We ran r²SCAN on r²SCAN+rVV10 geometries on an O atom (bonded to C; O-C 1.14 Å; one of 2 alike) of intact adsorbed Cr(CO)6 on hydroxyl-covered monoclinic HfO2(-111) with OH densities of 2.3 nm⁻² (terminal) and 2.3 nm⁻² (bridging) (θ = 0.76 nm⁻²) (remark: a bond of the surface opens; less sure, as electrons probably drifted into a level that the hole pulls down) and found that its Bader charge of O with the core hole (hole charge included) is -0.68 e and its Bader electron gain ΔN of the adsorbate in response to core ionization (overestimates the transferred charge) is 0.14.
When the Bi_Hf defect in zircon-type HfSiO4 (charge +1, atom: O with 1 Si at 1.65 Å, 1 Bi at 2.14 Å and 1 Hf at 2.26 Å, 2.1 Å from the defect) is calculated with r2SCAN, the QTAIM atomic charge of O in the ground state is -1.38 e and the Δq_Bader(O) relative to the pristine bulk is 0.10 e.
We ran r2SCAN on the N_O–Sr_Zr center in monoclinic ZrO2 (O site (3 × Zr, 2.05–2.16 Å), q = +3) and found that its QTAIM charge of a single O atom 3.3 Å away from the defect centre is -1.37 e, its QTAIM charge of a single O atom 3.6 Å away from the defect centre is -1.33 e, its QTAIM charge of a single Zr atom 3.6 Å away from the defect centre is 2.61 e, its QTAIM charge of a single Zr atom 3.7 Å away from the defect centre is 2.65 e, its average net Bader charge of 2 oxygen atoms at a distance of 4.2 Å from the defect centre is -1.28 e and its QTAIM charge of a single O atom 4.7 Å away from the defect centre is -1.34 e.
We ran r²SCAN on r²SCAN+rVV10 geometries on an O atom (in C9H21O3Ti; bonded to C and Ti) of the adsorbed product of the step O-H* + Ti(OiPr)4 → O-Ti(OiPr)3* + iPrOH on α-Al2O3(0001) chlorinated to 5.1 terminal Cl and 5.1 bridging OH per nm² (θ = 0.73 nm⁻²) (remark: the product may have lower forms) and found that its Q_Bader of O (ground state) is -1.05 e, its Bader charge of O with the core hole (hole charge included) is -0.67 e and its Bader electron gain ΔN of the adsorbate in response to core ionization (overestimates the transferred charge) is 0.27.
When an O atom (bonded to 1 Al at 1.77 Å and 3 Mo at 2.08 to 2.22 Å; 3.2 Å from the defect's centre; 1.3 Å outside the electrode's outer plane) at C on O's site (0.9 Å outside the electrode's outer plane) in a stack of sandwich of non-crystalline Al2O3 between molybdenum (110) slabs enriched in oxygen by 6.2 atoms per nm² is calculated with r2SCAN (remark: one small model of the interface; the stack has a lower, rebuilt form; includes a wider rearrangement of the stack; atoms move off their sites), the topological (Bader) charge of O in the ground state is -1.39 e.
When an excess oxygen atom in a-Ru80P20 (individual cell, minimum-energy site, local environment: Ru at 1.97, 2.01, 2.01, 2.04 Å) is calculated with r2SCAN (remark: a learned potential made the glass), the AIM charge of O is -0.95 e, the approximate V̄_O per atom is 8.1 Å³ and the maximum atomic displacement in the host (occurring for Ru) is 0.81 angstrom.
When an O atom (bonded to 3 Al at 1.74 to 1.90 Å; 3.6 Å into the amorphous Al2O3 from the electrode's outer plane) in a stack of amorphous Al2O3 film with TaN(001) top and bottom electrodes is calculated with r2SCAN (remark: one small model of the interface; the stack has a lower, rebuilt form), the topological (Bader) charge of O in the ground state is -1.74 e and the core-hole-induced increase in on-site electron occupation for bands within about 1 eV of EF is 0.00.
We ran r²SCAN on r²SCAN+rVV10 geometries on an O atom (bonded to C and Si, and to Mo of the surface; one of 3 alike) of intact adsorbed Si(nPr)(OMe)3 on pristine Mo(110) (θ = 0.65 nm⁻²) (remark: at best metastable, as a reacted form is lower) and found that its Q_Bader of O (ground state) is -1.42 e, its Bader charge of O with the core hole (hole charge included) is -0.86 e, its Bader electron gain ΔN of the adsorbate in response to core ionization (overestimates the transferred charge) is 0.44 and its spread of initial-state O 1s binding-energy shifts over like sites (maximum minus minimum) is 0.13 eV.
We ran r²SCAN on r²SCAN+rVV10 geometries on an O atom (bonded to H and C; donating an H bond to O) of intact adsorbed HCOOH on chlorinated rutile TiO2(110), with 2.6 terminal Cl and 2.6 bridging Cl per nm² (θ = 0.87 nm⁻²) and found that its Q_Bader of O (ground state) is -1.21 e, its Bader charge of O with the core hole (hole charge included) is -0.71 e and its Bader electron gain ΔN of the adsorbate in response to core ionization (overestimates the transferred charge) is 0.22.
We ran r2SCAN on the Mg_Sc–V_O center in cubic Sc2O3 [Ia-3] (Sc site (6 × O, 2.08–2.16 Å), q = +1) and found that its QTAIM charge of a single O atom 4.5 Å away from the defect centre is -1.36 e, its QTAIM charge of a single Sc atom 4.5 Å away from the defect centre is 2.07 e, its QTAIM charge of a single O atom 4.7 Å away from the defect centre is -1.35 e, its QTAIM charge of a single Sc atom 5.1 Å away from the defect centre is 2.08 e and its QTAIM charge of a single O atom 5.1 Å away from the defect centre is -1.35 e.
When Hf on Al's site next to a vacancy of Al in rhombohedral LaAlO3 [R-3c] (charge -2) is calculated with r2SCAN, the QTAIM charge of a single O atom 4.0 Å away from the defect centre is -1.44 e, the average net Bader charge of 3 aluminum atoms at a distance of 4.3 Å from the defect centre is 2.51 e and the average net Bader charge of 3 lanthanum atoms at a distance of 4.5 Å from the defect centre is 2.13 e.
We ran r²SCAN on r²SCAN+rVV10 geometries on a surface O atom (bonded to Mg, and to C of the adsorbate; 2.2 Å above the adsorbate-free surface's top heavy atom) beside reacted hexafluorobutadiene (split into C4F5 (on Mg and O) and F (on Mg)) on bare MgO (100) substrate (θ = 0.71 nm⁻²) (remark: other products may be lower) and found that its Q_Bader of O (ground state) is -1.29 e and its Bader charge of O with the core hole (hole charge included) is -0.73 e.
When an O atom (in C4O4W; bonded to C) of the adsorbed product of the step W(CO)5* → W(CO)4* + CO* (earlier: W(CO)6 dissociates at its bond to CO) on pristine Ta(110) (θ = 0.81 nm⁻²) is calculated with r²SCAN on r²SCAN+rVV10 geometries (remark: the product may have lower forms; a charge-transfer final state, so the main line may lie higher), the Bader charge of O with the core hole (hole charge included) is -0.73 e and the Bader electron gain ΔN of the adsorbate in response to core ionization (overestimates the transferred charge) is 0.92.
We ran r2SCAN on the La_Hf–N_O center in ordered Hf0.5Zr0.5O2 [Pc] (ferroelectric orthorhombic phase with alternating (001) planes of Hf and Zr, q = 0, at the O site neighboring 2 Hf at 2.12–2.24 Å and 2 Zr at 2.15–2.26 Å) and found that its QTAIM charge of a single O atom 2.3 Å away from the defect centre is -1.33 e, its QTAIM charge of a single O atom 2.4 Å away from the defect centre is -1.33 e, its QTAIM charge of a single Hf atom 2.6 Å away from the defect centre is 2.58 e, its QTAIM charge of a single Zr atom 2.7 Å away from the defect centre is 2.60 e, its 2-atom average QTAIM charge for the lower-valued of 2 kinds of O site 2.7 Å from the defect centre is -1.33 e and its Bader charge of one O atom 2.7 Å from the defect center (higher value of the 2 types at that distance) is -0.97 e.
When an O atom (in CO; bonded to C) of the adsorbed product of the step Ni(CO)4 → Ni(CO)3* + CO* on bare Cu(111) (coverage 1.14 per nm²) is calculated with r²SCAN on r²SCAN+rVV10 geometries (remark: the product may have lower forms), the Q_Bader of O (ground state) is -1.07 e, the Bader charge of O with the core hole (hole charge included) is -0.72 e and the Bader electron gain ΔN of the adsorbate in response to core ionization (overestimates the transferred charge) is 1.01.
When an O atom (bonded to Mo, and to C of the surface) of intact adsorbed MoO2Cl2 on bare (100) face of diamond, reconstructed 2×1 with symmetric dimers (θ = 0.99 nm⁻²) is calculated with r²SCAN on r²SCAN+rVV10 geometries (remark: partly dissociated, with a bond stretched by over 18%), the Q_Bader of O (ground state) is -1.07 e, the Bader charge of O with the core hole (hole charge included) is -0.67 e and the Bader electron gain ΔN of the adsorbate in response to core ionization (overestimates the transferred charge) is 0.40.